WC gives a Ga$_{3}$Al$_{2}$P$_{5}$(11$\bar{2}$0) slab (space group R3m) (7.8 Å slab) an ionization potential of 5.38 eV.